DFT results

| crystal | space group | theory | result |
|---|---|---|---|
| LuHf2TaO8 | P1 | r²SCAN | energy above the lowest-energy combination of other phases 30 meV per atom |
| Cd$_{2}$KMn$_{2}$P$_{3}$ | R$\bar{3}$m | r2SCAN+rVV10 | mass density 4.41 g/cc; cohesive energy 3.06 eV atom⁻¹ |